Computed values

Pd2Al3 in P-3m1, D513 structure, in shear on (11-20) along [0001], other stresses relaxed by r²SCAN (remark: not checked against measurements; the indices depend on the axes' setting, which may be turned 180° about c from the usual one) → engineering shear strain γ at the ideal shear strength 17.5 %
hexagonal La2O3, complex formed by an O self-interstitial and a substitutional Al impurity at the La site, charge +1, spin 1/2, about C1 symmetry, nucleus: O with 4 La at 2.36 to 2.41 Å and 1 O at 2.71 Å, 2.71 Å from the atom with the most spin by DD-PBE0 on HSE06 geometries → ¹⁷O isotropic hyperfine coupling constant -6.34 MHz, ¹⁷O anisotropic HFCC A_aniso (A∥ = A_iso + 2A_aniso) -6.14 MHz, nuclear quadrupole coupling constant of ¹⁷O -0.36 MHz, Voronoi spin population of the atom 0.034 electrons